Calculations on C on Si's site next to P on Si's site in 4H-SiC (P63mc) (on the quasi-cubic site of Si and the quasi-cubic site of Si, net spin 1 μB at charge 0 and 0 μB at charge -1) with HSE06 + one-dimensional multiphonon theory (remark: one charge is never the lowest (negative U); from an extrapolated curve; other routes probably dominate; such values missed their lab check badly, and real capture can be far faster) yield a direct nonradiative multiphonon hole capture cross section at T = 300 K, initial charge state -1 of 4.5e-22 cm², a direct nonradiative multiphonon hole capture cross section at T = 150 K, initial charge state -1 of 2.7e-22 cm², a direct nonradiative multiphonon hole capture cross section at T = 450 K, initial charge state -1 of 1.7e-21 cm², a hole trapping coefficient at 300 K via direct multiphonon emission, trap charge state -1 prior to capture of 4.1e-15 cm³/s and a thermal activation energy of σp near 300 K, hole capture by the defect in charge state -1 of 0.06 eV.